Relaxed structures from a DFT study of one H2 molecule in amorphous Sc2O3

They can include metastable forms, forms that only their symmetry keeps from distorting, and reference structures, such as a clean host or a free molecule. Many lattices were held, and may come from another functional. Learned potentials proposed many of the starting structures, and made any amorphous part.

A cell of the film with one added H2 (2 H, 63 O and 42 Sc atoms), relaxed in r2SCAN+rVV10:
107
Lattice="10.6758 -0.2415 -0.0293 -0.237 10.7032 0.0977 -0.0267 0.1003 10.9111" pbc="T T T"
Sc 8.231 1.487 0.195
Sc 3.284 2.115 0.171
Sc 6.23 3.936 0.299
O 9.499 10.387 0.436
Sc 5.551 10.057 0.471
Sc 8.943 5.383 0.572
O 2.543 3.845 0.854
O 2.135 6.943 0.937
Sc 6.153 7.085 0.902
O 1.448 1.093 0.959
O 8.086 3.547 1.113
Sc 3.511 5.565 1.324
O 9.764 7.134 1.425
O 7.232 8.777 1.436
O 6.499 0.94 1.541
O -0.037 4.819 1.47
Sc 2.612 10.256 1.504
O 7.437 5.93 2.082
O 8.983 1.232 2.224
O 3.669 1.59 2.154
O 5.393 3.849 2.183
O 4.33 9.402 2.151
Sc 0.039 0.399 2.328
Sc 9.559 3.112 2.471
Sc 0.873 6.566 2.478
O 4.885 6.615 2.475
Sc 2.361 3.086 2.808
O 2.277 5.138 2.937
Sc 8.575 7.471 3.022
Sc 7.4 10.398 2.975
Sc 5.4 1.984 3.074
O 9.123 9.38 3.219
O 1.532 10.222 3.216
O 0.562 2.411 3.326
Sc 6.084 5.302 3.566
Sc 4.291 8.159 3.718
O 2.27 7.424 3.948
O 10.183 6.734 4.059
O 6.91 1.039 4.249
O 9.063 3.633 4.316
O 6.34 9.043 4.367
H 10.527 0.325 4.539
O 3.399 3.531 4.478
H 9.96 10.357 4.505
O 7.614 6.363 4.748
O 4.375 1.121 4.857
Sc 2.831 5.456 4.864
O 6.087 3.716 5.002
Sc 2.306 10.664 5.004
O 4.819 6.323 5.17
Sc 0.218 2.963 5.329
O 0.78 4.918 5.36
Sc 9.325 5.345 5.418
Sc 0.878 7.717 5.477
O 3.809 9.26 5.456
Sc 7.745 2.426 5.561
Sc 5.513 10.537 5.677
O 1.538 1.509 5.868
Sc 7.382 8.158 5.935
O 9.451 1.562 6.006
O 0.959 9.552 6.039
Sc 4.388 2.812 6.052
O 2.337 6.701 6.504
Sc 6.341 5.19 6.635
O 8.656 9.497 6.574
Sc 10.558 -0.028 6.755
O 8.223 4.106 6.85
O 10.316 6.43 6.928
Sc 3.963 7.77 6.91
O 6.676 1.163 6.977
O 2.951 4.04 7.159
O 5.933 8.969 7.226
O 7.505 6.711 7.385
Sc 1.182 5.278 7.461
O 0.312 3.441 7.567
O 5.459 3.709 7.644
Sc 2.039 2.249 7.739
O 3.925 1.317 7.765
O 4.98 6.305 7.968
Sc 7.618 10.417 8.195
O 1.307 0.369 8.325
O 9.434 0.839 8.54
Sc 9.154 3.078 8.527
O 3 8.474 8.511
Sc 9.173 6.699 8.595
Sc 5.769 1.936 8.763
Sc 4.049 4.782 8.886
Sc 6.305 7.611 8.904
Sc 2.863 10.337 9.053
O 8.046 8.7 9.168
O 2.053 5.561 9.347
O 9.801 4.925 9.511
O 1.857 2.582 9.684
O 7.376 2.951 9.65
O 6.849 0.405 9.789
O 10.425 7.68 9.75
Sc 1.71 7.715 9.999
Sc 0.383 0.965 10.077
O 4.735 3.144 10.098
O 7.568 6.497 10.321
O 5.315 8.405 10.42
O 10.02 2.473 10.485
O 4.111 0.411 10.574
Sc 0.822 4.196 10.55
O 1.768 9.626 10.666
O 4.974 5.632 10.786
Sc 8.976 8.637 10.952

A cell of the film with one added H2 (2 H, 63 O and 42 Sc atoms), relaxed in r2SCAN+rVV10:
107
Lattice="10.6758 -0.2415 -0.0293 -0.237 10.7032 0.0977 -0.0267 0.1003 10.9111" pbc="T T T"
Sc 9.005 8.551 0.133
Sc 8.233 1.502 0.248
Sc 3.288 2.124 0.205
Sc 6.268 3.983 0.319
Sc 5.545 10.089 0.545
O 9.497 10.41 0.464
Sc 8.996 5.477 0.649
O 2.56 3.865 0.891
O 1.465 1.103 0.966
O 2.185 7.011 1.016
Sc 6.177 7.111 0.99
O 8.124 3.626 1.135
Sc 3.533 5.587 1.378
O -0.003 4.87 1.507
O 7.279 8.805 1.533
Sc 2.58 10.238 1.506
O 6.508 0.965 1.593
O 9.783 7.22 1.582
O 8.98 1.286 2.243
O 3.677 1.619 2.188
O 5.442 3.881 2.218
O 7.484 6 2.172
O 4.311 9.415 2.195
Sc 0.038 0.445 2.384
Sc 9.569 3.158 2.492
O 4.904 6.629 2.543
Sc 0.898 6.612 2.552
Sc 2.381 3.11 2.84
O 2.295 5.163 2.982
Sc 5.404 2.016 3.112
Sc 8.597 7.57 3.138
Sc 7.442 10.452 3.059
O 1.528 10.259 3.225
O 0.576 2.416 3.322
O 9.184 9.512 3.373
Sc 6.123 5.319 3.619
Sc 4.308 8.185 3.772
O 2.281 7.447 4.008
O 10.196 6.763 4.145
O 6.891 1.061 4.295
O 9.071 3.663 4.34
O 6.336 9.051 4.417
O 3.437 3.553 4.503
O 7.63 6.374 4.833
O 4.386 1.133 4.897
Sc 2.849 5.469 4.914
O 6.113 3.721 5.047
Sc 2.315 10.685 5.004
O 4.84 6.339 5.244
Sc 0.245 2.947 5.318
O 0.799 4.927 5.383
Sc 9.345 5.345 5.466
Sc 0.887 7.727 5.53
O 3.804 9.273 5.517
Sc 7.777 2.416 5.579
Sc 5.516 10.553 5.732
O 9.495 1.424 5.755
O 1.58 1.53 5.858
Sc 7.335 8.15 6.008
O 0.892 9.605 5.952
Sc 4.402 2.821 6.087
O 2.34 6.702 6.558
O 8.554 9.537 6.589
Sc 10.517 -0.025 6.721
Sc 6.353 5.186 6.684
O 8.244 4.07 6.888
O 6.702 1.176 7.02
O 10.326 6.417 7.002
Sc 3.968 7.772 6.971
O 2.957 4.053 7.192
O 5.905 8.964 7.314
O 0.289 3.403 7.532
Sc 1.182 5.256 7.49
O 7.504 6.693 7.467
Sc 2.04 2.249 7.749
O 5.46 3.718 7.689
O 3.944 1.322 7.804
O 4.978 6.31 8.037
H 0.111 9.099 8.063
H 10.05 8.897 8.162
O 1.329 0.41 8.32
Sc 7.604 10.408 8.252
O 9.431 0.861 8.492
Sc 9.157 3.082 8.588
O 2.951 8.471 8.554
Sc 9.169 6.633 8.671
Sc 5.781 1.952 8.802
Sc 4.04 4.781 8.934
Sc 6.311 7.593 8.981
Sc 2.853 10.343 9.075
O 8.102 8.68 9.224
O 2.038 5.565 9.394
O 9.796 4.862 9.529
O 1.868 2.614 9.7
O 7.38 2.958 9.698
O 6.852 0.415 9.846
O 10.374 7.426 10.027
Sc 0.402 0.964 10.097
O 4.753 3.157 10.147
Sc 1.69 7.691 10.078
O 7.552 6.475 10.395
O 10.03 2.456 10.522
O 5.362 8.432 10.495
O 4.083 0.39 10.623
Sc 0.826 4.196 10.595
O 1.672 9.647 10.652
O 4.978 5.664 10.837

A cell of the film with one added H2 (2 H, 63 O and 42 Sc atoms), relaxed in r2SCAN+rVV10:
107
Lattice="10.9711 0.2395 -0.0408 0.2362 10.6933 0.0107 -0.0471 0.0091 10.8059" pbc="T T T"
O 4.028 6.986 0.271
Sc 2.31 2.579 0.434
O 7.07 4.138 0.466
O 7.435 7.449 0.47
O 3.789 4.286 0.591
Sc 0.329 5.487 0.723
Sc 5.533 8.155 0.928
Sc 8.344 2.472 0.972
Sc 0.596 10.659 1.02
O 4.013 1.722 1.239
Sc 8.234 5.656 1.205
O 6.666 1.411 1.299
O 1.063 3.827 1.45
Sc 9.131 8.591 1.384
Sc 5.379 3.195 1.547
O 2.281 9.4 1.452
O 1.695 6.751 1.566
O 5.181 9.993 1.727
O 9.756 1.337 1.831
O 9.922 6.722 1.888
Sc 3.672 5.922 2.048
O 1.498 1.274 2.148
O 9.298 4.046 2.142
O 10.717 9.498 2.352
Sc 3.388 10.761 2.492
O 7.882 9.41 2.674
Sc 10.926 2.884 2.787
O 5.216 7.267 2.755
Sc 6.143 0.433 3.115
O 4.689 4.437 3.083
Sc 1.435 8.176 3.072
O 7.711 6.176 3.166
O 6.283 2.606 3.511
H 2.302 2.455 3.635
Sc 9.643 10.827 3.638
Sc 9.642 5.685 3.791
O 2.818 6.619 3.836
Sc 7.009 8.001 3.84
O 4.23 0.92 4.02
O 2.874 9.381 4.032
Sc 6.483 4.837 4.144
H 2.129 2.94 4.193
O 0.236 6.993 4.343
O 10.31 1.828 4.438
O 0.209 4.2 4.367
O 7.61 0.464 4.58
Sc 4.249 7.809 4.603
Sc 4.329 2.881 4.693
O 5.716 9.303 4.688
O 8.347 4.198 4.839
Sc 1.622 5.499 4.997
O 10.532 10 5.223
Sc 7.471 2.344 5.358
O 5.955 6.396 5.409
O 8.186 8.286 5.451
O 3.27 4.461 5.648
Sc 3.586 10.524 5.74
O 5.832 3.657 5.781
Sc 10.203 8.143 5.768
Sc 9.981 3.921 6.105
O 9.627 6.093 6.074
Sc 10.876 0.958 6.256
Sc 6.93 9.936 6.326
O 3.495 1.921 6.362
O 3.494 8.242 6.398
O 6.582 1.289 6.837
O 8.977 2.259 6.772
Sc 7.725 6.692 6.801
O 1.942 10.643 6.888
O 0.63 2.58 6.982
Sc 5.093 5.108 7.024
O 1.349 5.533 7.027
O 4.994 10.312 7.195
Sc 2.404 3.479 7.25
Sc 2.215 7.367 7.647
O 0.272 7.984 7.554
O 6.537 8.121 7.6
Sc 4.851 1.649 7.946
O 6.923 5.189 7.938
O 8.323 10.005 7.944
O 9.836 4.398 8.111
O 3.993 6.429 8.24
Sc 4.718 8.59 8.202
O 10.454 0.679 8.277
Sc 8.019 1.26 8.321
O 4.195 3.76 8.305
Sc 10.634 6.22 8.316
O 8.96 7.371 8.424
Sc 10.193 9.475 8.799
Sc 10.857 2.714 8.915
Sc 2.026 10.657 8.915
O 2.861 8.791 9.015
Sc 8.155 4.424 9.304
O 3.55 0.906 9.422
O 6.286 1.514 9.402
O 1.718 3.651 9.351
Sc 7.561 8.527 9.383
Sc 3.257 5.118 9.659
O 1.296 6.365 9.723
O 8.913 2.559 9.811
O 5.704 9.252 9.963
O 0.699 9.383 10.183
O 0.915 1.327 10.328
O 9.505 5.494 10.377
O 8.995 9.53 10.46
Sc 5.166 0.519 10.747
Sc 2.147 8.013 10.785

A cell of the film with one added H2 (2 H, 63 O and 42 Sc atoms), relaxed in r2SCAN+rVV10:
107
Lattice="10.9711 0.2395 -0.0408 0.2362 10.6933 0.0107 -0.0471 0.0091 10.8059" pbc="T T T"
O 4.031 6.993 0.271
Sc 2.289 2.607 0.458
O 7.061 4.138 0.457
O 7.435 7.457 0.469
O 3.775 4.296 0.59
Sc 0.327 5.505 0.711
Sc 5.532 8.164 0.927
Sc 8.326 2.47 0.973
Sc 0.592 10.669 1.027
O 3.996 1.729 1.233
Sc 8.224 5.659 1.2
O 6.648 1.411 1.3
Sc 9.134 8.592 1.375
Sc 5.372 3.198 1.542
O 1.03 3.842 1.46
O 2.282 9.425 1.45
O 1.697 6.765 1.564
O 5.171 10 1.728
O 9.737 1.33 1.828
O 9.917 6.721 1.88
Sc 3.675 5.929 2.048
O 1.473 1.303 2.194
O 9.27 4.046 2.154
O 10.715 9.498 2.343
Sc 3.146 0.099 2.487
O 7.889 9.419 2.67
Sc 10.884 2.888 2.799
O 5.222 7.267 2.753
Sc 6.134 0.43 3.118
O 4.693 4.433 3.077
Sc 1.435 8.187 3.071
O 7.715 6.181 3.164
O 6.317 2.618 3.507
Sc 9.605 10.821 3.628
Sc 9.643 5.682 3.781
O 2.821 6.623 3.837
Sc 7.016 8.004 3.836
O 4.248 0.926 4.018
O 2.879 9.388 4.029
Sc 6.49 4.838 4.143
O 0.233 6.985 4.321
H 1.557 1.281 4.411
O 0.211 4.172 4.354
O 10.111 1.871 4.456
O 7.585 0.438 4.598
Sc 4.252 7.816 4.598
Sc 4.353 2.877 4.692
O 5.723 9.296 4.681
O 8.342 4.241 4.872
H 1.814 1.63 5.031
Sc 1.621 5.476 4.974
O 10.581 10.013 5.18
Sc 7.515 2.336 5.348
O 5.959 6.395 5.413
O 8.209 8.283 5.44
O 3.221 4.385 5.568
Sc 10.226 8.156 5.746
Sc 3.572 10.522 5.749
O 5.837 3.655 5.782
Sc 9.983 3.926 6.109
O 9.671 6.104 6.098
Sc 10.868 0.965 6.251
Sc 6.934 9.945 6.32
O 3.515 1.916 6.377
O 3.505 8.26 6.394
O 6.598 1.298 6.836
O 8.974 2.288 6.821
Sc 7.751 6.7 6.795
O 1.94 10.631 6.918
O 0.638 2.577 6.97
Sc 5.136 5.115 7.038
O 1.389 5.535 7.015
Sc 2.414 3.479 7.238
O 5.007 10.315 7.186
O 0.285 7.993 7.536
Sc 2.23 7.378 7.638
O 6.549 8.117 7.596
Sc 4.865 1.648 7.943
O 6.946 5.198 7.938
O 8.334 10.004 7.932
O 9.864 4.404 8.121
O 4.008 6.434 8.23
Sc 4.73 8.598 8.2
O 10.459 0.679 8.269
Sc 8.022 1.257 8.333
O 4.201 3.772 8.291
Sc 10.652 6.23 8.286
O 8.977 7.378 8.428
Sc 10.2 9.472 8.794
Sc 10.863 2.71 8.913
Sc 2.034 10.658 8.928
O 2.873 8.79 9.018
Sc 8.175 4.418 9.302
O 3.563 0.899 9.411
O 6.293 1.517 9.409
O 1.723 3.652 9.351
Sc 7.568 8.528 9.38
Sc 3.256 5.124 9.649
O 1.303 6.374 9.714
O 8.924 2.559 9.821
O 5.712 9.257 9.96
O 0.7 9.388 10.185
O 0.918 1.334 10.342
O 9.497 5.493 10.385
O 8.997 9.536 10.452
Sc 5.157 0.521 10.745
Sc 2.152 8.024 10.786

A cell of the film with one added H2 (2 H, 63 O and 42 Sc atoms), relaxed in r2SCAN+rVV10:
107
Lattice="10.9711 0.2395 -0.0408 0.2362 10.6933 0.0107 -0.0471 0.0091 10.8059" pbc="T T T"
O 3.999 7.042 0.309
Sc 2.308 2.609 0.461
O 7.076 4.117 0.511
O 7.441 7.454 0.483
O 3.789 4.301 0.588
Sc 0.33 5.5 0.724
Sc 5.532 8.172 0.944
Sc 8.346 2.471 0.984
Sc 0.603 10.676 1.038
O 4.011 1.726 1.227
Sc 8.242 5.66 1.205
O 6.669 1.397 1.296
Sc 9.13 8.597 1.385
O 1.073 3.855 1.473
O 2.271 9.43 1.46
Sc 5.383 3.186 1.554
O 1.682 6.77 1.574
O 5.171 10.004 1.732
O 9.76 1.34 1.845
O 9.919 6.729 1.884
Sc 3.661 5.933 2.049
O 1.503 1.318 2.199
O 9.313 4.058 2.152
O 10.715 9.505 2.356
Sc 3.142 0.1 2.495
O 7.877 9.413 2.675
Sc 10.939 2.885 2.807
O 5.226 7.262 2.762
Sc 6.144 0.425 3.112
O 4.682 4.433 3.078
Sc 1.432 8.189 3.08
O 7.72 6.173 3.171
O 6.295 2.607 3.495
Sc 9.642 10.829 3.646
Sc 9.648 5.665 3.779
O 2.819 6.628 3.839
Sc 7.014 7.996 3.839
O 4.23 0.926 4.022
O 2.875 9.391 4.035
Sc 6.485 4.831 4.127
O 0.232 6.986 4.331
O 0.226 4.173 4.365
O 10.289 1.831 4.458
O 7.608 0.461 4.586
Sc 4.251 7.817 4.6
Sc 4.32 2.88 4.673
O 5.724 9.302 4.684
O 8.345 4.193 4.838
Sc 1.618 5.486 4.981
O 10.542 9.994 5.221
Sc 7.47 2.341 5.358
O 5.949 6.387 5.401
O 8.19 8.283 5.452
O 3.233 4.41 5.586
Sc 3.577 10.523 5.744
O 5.812 3.641 5.758
Sc 10.207 8.136 5.759
Sc 9.979 3.91 6.104
O 9.642 6.083 6.071
Sc 10.871 0.952 6.266
Sc 6.933 9.935 6.323
O 3.486 1.91 6.352
O 3.494 8.263 6.393
O 6.584 1.286 6.839
O 8.969 2.26 6.783
Sc 7.737 6.684 6.791
O 1.936 10.637 6.903
O 0.625 2.569 6.993
Sc 5.112 5.102 6.998
O 1.366 5.535 7.018
Sc 2.399 3.468 7.224
O 5.003 10.312 7.187
Sc 2.216 7.379 7.636
O 0.261 7.98 7.556
O 6.53 8.095 7.609
O 6.969 5.122 7.848
Sc 4.851 1.649 7.937
O 8.321 9.997 7.944
O 9.858 4.394 8.114
O 3.985 6.43 8.205
Sc 4.716 8.603 8.201
O 10.447 0.685 8.291
Sc 8.017 1.257 8.327
O 4.191 3.76 8.272
Sc 10.647 6.221 8.31
O 8.948 7.338 8.43
Sc 10.195 9.482 8.805
Sc 10.867 2.714 8.927
Sc 2.03 10.662 8.927
O 2.856 8.79 9.016
Sc 8.18 4.421 9.281
O 3.559 0.893 9.406
O 6.282 1.526 9.4
O 1.727 3.653 9.352
Sc 7.562 8.517 9.385
Sc 3.261 5.111 9.637
H 5.624 5.886 9.694
O 1.296 6.37 9.725
O 8.914 2.564 9.817
O 5.709 9.252 9.964
H 5.731 5.373 10.229
O 0.695 9.403 10.193
O 0.927 1.339 10.351
O 9.508 5.483 10.38
O 8.993 9.527 10.456
Sc 5.164 0.52 10.742
Sc 2.137 8.027 10.795

A cell of the film with one added H2 (2 H, 63 O and 42 Sc atoms), relaxed in r2SCAN+rVV10:
107
Lattice="10.9711 0.2395 -0.0408 0.2362 10.6933 0.0107 -0.0471 0.0091 10.8059" pbc="T T T"
O 4.041 7.006 0.284
Sc 2.288 2.571 0.415
O 7.055 4.128 0.439
O 7.428 7.454 0.479
O 3.746 4.297 0.61
Sc 0.308 5.506 0.674
Sc 5.537 8.186 0.944
Sc 8.328 2.46 0.964
Sc 0.587 10.648 1.025
O 3.993 1.742 1.241
Sc 8.21 5.646 1.206
O 6.646 1.418 1.312
O 0.924 3.783 1.345
Sc 9.127 8.576 1.385
Sc 5.383 3.206 1.54
O 2.276 9.411 1.456
O 1.7 6.733 1.563
O 5.162 10.019 1.739
O 9.73 1.309 1.829
O 9.916 6.7 1.874
Sc 3.704 5.946 2.051
O 1.471 1.304 2.186
O 9.226 4.02 2.163
O 10.716 9.478 2.35
Sc 3.125 0.107 2.499
O 7.885 9.414 2.677
Sc 10.871 2.847 2.789
H 2.104 4.079 2.784
O 5.231 7.308 2.767
O 4.822 4.497 3.045
Sc 6.127 0.432 3.136
Sc 1.443 8.175 3.073
O 7.728 6.195 3.18
H 2.686 4.119 3.281
O 6.273 2.571 3.545
Sc 9.622 10.798 3.637
Sc 9.652 5.664 3.775
O 2.837 6.644 3.84
Sc 7.017 8.01 3.854
O 4.204 0.934 4.028
O 2.872 9.391 4.039
Sc 6.524 4.847 4.168
O 0.201 4.159 4.348
O 0.242 6.957 4.321
O 10.239 1.817 4.448
O 7.608 0.443 4.603
Sc 4.256 7.833 4.605
Sc 4.37 2.876 4.71
O 5.723 9.325 4.696
O 8.367 4.197 4.855
Sc 1.645 5.453 4.942
O 10.565 9.983 5.198
Sc 7.498 2.33 5.364
O 5.977 6.406 5.422
O 8.204 8.293 5.462
O 3.289 4.432 5.608
Sc 10.227 8.13 5.746
Sc 3.591 10.529 5.747
O 5.857 3.658 5.8
Sc 9.993 3.916 6.112
O 9.648 6.092 6.103
Sc 10.874 0.944 6.252
Sc 6.935 9.942 6.339
O 3.511 1.922 6.362
O 3.514 8.255 6.406
O 6.586 1.294 6.846
O 8.983 2.263 6.804
Sc 7.739 6.71 6.811
O 1.947 10.647 6.885
O 0.636 2.566 6.971
Sc 5.115 5.114 7.033
O 1.372 5.521 6.984
Sc 2.408 3.473 7.23
O 4.999 10.319 7.209
O 0.29 7.984 7.532
Sc 2.23 7.357 7.628
O 6.542 8.124 7.615
O 6.937 5.204 7.944
Sc 4.853 1.65 7.957
O 8.323 10.008 7.957
O 9.859 4.393 8.123
O 3.998 6.425 8.244
Sc 4.721 8.599 8.215
O 10.47 0.657 8.271
Sc 8.015 1.257 8.336
O 4.198 3.763 8.298
Sc 10.641 6.223 8.266
O 8.984 7.395 8.431
Sc 10.192 9.453 8.796
Sc 10.86 2.7 8.908
Sc 2.018 10.646 8.912
O 2.858 8.784 9.014
O 1.729 3.632 9.329
Sc 8.158 4.41 9.302
O 3.54 0.91 9.426
O 6.282 1.524 9.416
Sc 7.562 8.529 9.398
Sc 3.25 5.107 9.652
O 1.298 6.36 9.7
O 8.922 2.547 9.813
O 5.709 9.27 9.973
O 0.694 9.367 10.189
O 0.911 1.307 10.33
O 9.466 5.497 10.38
O 9 9.525 10.467
Sc 5.149 0.531 10.761
Sc 2.151 8.012 10.788

A cell of the film with one added H2 (2 H, 63 O and 42 Sc atoms), relaxed in r2SCAN+rVV10:
107
Lattice="10.9711 0.2395 -0.0408 0.2362 10.6933 0.0107 -0.0471 0.0091 10.8059" pbc="T T T"
O 4.053 6.982 0.273
Sc 2.33 2.575 0.457
O 7.092 4.111 0.461
O 7.456 7.423 0.482
O 3.808 4.275 0.575
Sc 0.356 5.461 0.725
Sc 5.559 8.14 0.941
Sc 8.368 2.448 0.981
Sc 0.63 10.643 1.043
O 4.035 1.704 1.228
Sc 8.255 5.633 1.193
O 6.689 1.382 1.294
Sc 9.162 8.563 1.396
Sc 5.402 3.177 1.532
O 1.099 3.819 1.483
O 2.306 9.383 1.461
O 1.727 6.736 1.567
O 5.199 9.977 1.734
O 9.777 1.306 1.835
O 9.937 6.694 1.857
Sc 3.692 5.903 2.041
O 1.528 1.278 2.197
O 9.32 4.022 2.154
O 10.749 9.473 2.376
Sc 3.407 10.758 2.505
O 7.912 9.385 2.686
Sc 10.958 2.843 2.802
O 5.249 7.232 2.758
Sc 6.167 0.407 3.109
O 4.699 4.41 3.071
Sc 1.467 8.142 3.057
O 7.736 6.143 3.162
O 6.315 2.597 3.495
Sc 9.648 10.792 3.651
Sc 9.66 5.622 3.762
O 2.83 6.607 3.854
Sc 7.052 7.97 3.852
O 4.261 0.903 4.02
O 2.933 9.358 4.026
Sc 6.501 4.807 4.133
O 0.188 6.905 4.265
O 10.324 1.781 4.443
O 0.228 4.121 4.368
O 7.616 0.446 4.58
Sc 4.298 7.782 4.595
Sc 4.341 2.857 4.67
O 5.76 9.283 4.689
O 8.356 4.17 4.855
Sc 1.621 5.436 4.96
O 10.454 9.978 5.284
Sc 7.481 2.318 5.361
O 5.976 6.358 5.406
O 8.222 8.237 5.468
O 3.224 4.359 5.561
H 1.509 8.129 5.563
Sc 3.657 10.497 5.736
O 5.822 3.624 5.772
Sc 10.246 8.072 5.764
H 1.429 8.824 5.857
Sc 9.993 3.886 6.113
O 9.659 6.052 6.096
Sc 10.875 0.933 6.259
Sc 6.965 9.904 6.337
O 3.5 1.87 6.356
O 3.648 8.221 6.416
O 6.605 1.267 6.844
O 8.996 2.216 6.774
Sc 7.752 6.651 6.816
O 1.944 10.53 6.842
O 0.647 2.536 6.996
Sc 5.121 5.09 7.027
O 1.385 5.532 6.995
Sc 2.415 3.44 7.216
O 5.042 10.297 7.211
Sc 2.237 7.381 7.586
O 0.227 7.913 7.646
O 6.563 8.087 7.607
Sc 4.868 1.63 7.943
O 6.926 5.13 7.929
O 8.345 9.976 7.97
O 9.857 4.356 8.112
O 3.983 6.402 8.226
Sc 4.75 8.569 8.216
O 10.506 0.657 8.293
Sc 8.026 1.237 8.33
O 4.191 3.737 8.273
Sc 10.657 6.186 8.338
O 8.923 7.257 8.47
Sc 10.215 9.47 8.825
Sc 10.882 2.691 8.932
Sc 2.037 10.636 8.908
O 2.866 8.767 8.991
O 1.723 3.628 9.349
Sc 8.179 4.395 9.301
O 3.565 0.866 9.405
O 6.294 1.509 9.404
Sc 7.587 8.487 9.394
Sc 3.245 5.095 9.637
O 1.318 6.327 9.745
O 8.929 2.526 9.816
O 5.736 9.234 9.976
O 0.732 9.377 10.2
O 0.947 1.309 10.355
O 9.545 5.426 10.386
O 9.023 9.491 10.474
Sc 5.182 0.496 10.745
Sc 2.172 7.994 10.776

A cell of the film with one added H2 (2 H, 63 O and 42 Sc atoms), relaxed in r2SCAN+rVV10:
107
Lattice="10.9711 0.2395 -0.0408 0.2362 10.6933 0.0107 -0.0471 0.0091 10.8059" pbc="T T T"
O 4.02 7.082 0.34
O 7.045 4.138 0.435
Sc 2.263 2.616 0.466
O 3.738 4.329 0.546
O 7.411 7.473 0.463
Sc 0.289 5.527 0.702
Sc 8.311 2.48 0.99
Sc 5.533 8.211 0.985
Sc 0.547 10.682 1.021
Sc 8.175 5.675 1.183
O 6.629 1.431 1.325
O 3.974 1.773 1.263
O 1 3.87 1.448
Sc 9.075 8.611 1.405
Sc 5.352 3.241 1.527
O 1.645 6.791 1.543
O 2.223 9.445 1.464
O 5.117 10.041 1.743
O 9.717 1.355 1.857
O 9.866 6.735 1.859
Sc 3.63 5.958 2.034
O 9.22 4.061 2.15
O 1.448 1.331 2.189
O 10.659 9.526 2.35
Sc 3.088 0.126 2.493
O 7.793 9.411 2.685
Sc 10.888 2.911 2.809
O 5.182 7.308 2.812
O 4.702 4.495 3.035
Sc 1.372 8.21 3.05
Sc 6.11 0.432 3.128
O 7.647 6.203 3.131
O 6.238 2.612 3.542
Sc 9.559 5.699 3.742
Sc 9.607 10.867 3.653
O 2.743 6.651 3.82
Sc 6.968 7.995 3.916
O 4.197 0.892 4.023
O 2.825 9.405 4.041
Sc 6.43 4.886 4.168
O 11.104 7.246 4.218
O 11.016 4.446 4.288
O 10.231 1.864 4.468
O 7.58 0.49 4.613
Sc 4.27 2.827 4.614
Sc 4.157 7.895 4.56
O 5.687 9.329 4.735
O 8.266 4.259 4.896
Sc 1.484 5.485 4.908
O 2.693 3.943 5.093
O 10.581 10.021 5.177
Sc 7.398 2.382 5.375
O 6.124 6.451 5.459
O 8.222 8.338 5.473
H 3.78 5.504 5.605
Sc 10.233 8.182 5.736
O 5.66 3.764 5.778
Sc 3.604 10.528 5.777
Sc 9.928 3.912 6.095
H 3.772 6.118 6.052
O 9.706 6.122 6.151
Sc 10.875 0.959 6.257
O 3.545 1.885 6.37
O 3.525 8.303 6.419
Sc 6.921 9.978 6.353
O 8.918 2.294 6.8
Sc 7.801 6.76 6.809
O 6.546 1.343 6.858
O 1.947 10.671 6.902
O 0.594 2.575 6.959
O 1.497 5.533 6.968
Sc 2.373 3.429 7.066
Sc 5.279 5.184 7.199
O 5.017 10.332 7.244
O 0.324 8.01 7.509
Sc 2.249 7.399 7.646
O 6.553 8.116 7.65
Sc 4.829 1.677 7.973
O 7.059 5.225 7.983
O 8.303 10.043 7.96
O 9.888 4.402 8.126
O 4.142 3.812 8.197
Sc 10.661 6.241 8.241
O 10.456 0.677 8.264
Sc 8.002 1.286 8.348
O 4.048 6.475 8.302
Sc 4.738 8.622 8.256
O 9.043 7.466 8.451
Sc 10.183 9.461 8.797
Sc 10.879 2.714 8.909
Sc 2.012 10.671 8.93
O 2.864 8.818 9.026
O 1.693 3.623 9.326
Sc 8.224 4.387 9.335
O 3.54 0.924 9.441
O 6.273 1.577 9.432
Sc 7.564 8.551 9.417
Sc 3.164 5.081 9.585
O 1.305 6.378 9.682
O 8.946 2.537 9.844
O 5.718 9.3 10.002
O 0.684 9.395 10.178
O 0.907 1.33 10.35
O 9.475 5.512 10.381
O 8.994 9.564 10.481
Sc 5.14 0.555 10.768
Sc 2.14 8.044 10.789
